We ran r2SCAN+rVV10 on wurtzite Al<sub>0.926</sub>Mg<sub>0.037</sub>Ti<sub>0.037</sub>N, 180° domain wall, (10-10) wall plane (IDB* boundary (zigzag), random-alloy model with 216 sites, one configuration only) and found that its mean Al bond length inside a domain is 1.892 Å, its mean Mg bond length inside a domain is 2.031 Å, its mean Ti bond length inside a domain is 1.920 Å, its d<sub>mean</sub>(Al) at the domain wall is 1.886 Å, its d<sub>mean</sub>(Mg) at the domain wall is 2.036 Å and its d<sub>mean</sub>(Ti) at the domain wall is 1.916 Å.